First-principles data

compound  system  method  result
P-4m2 Ga2AsP(100) [zincblende (110)] on a Cmcm BaPdS2(010) substrate, coincidence cell 2  -  r²SCAN+rVV10  work of separation 0.691 J/m²; shortest distance across 2.46 Å; interface dipole 2.24 eV
Cmcm Fe3Al2Si4(010) on a Pnma SrV2O6(001) substrate  -  r²SCAN+rVV10  shortest distance across 1.64 Å; interface dipole -0.605 eV
Ta5Si3/Si(111) interface  -  r2SCAN meta-GGA  interface energy 1.37 J/m²
cubic perovskite BaMoO3  species: O2  r2SCAN meta-GGA  energy given off on taking up O2 6.70 eV per molecule; mass that the first step takes up as O2 5.7 %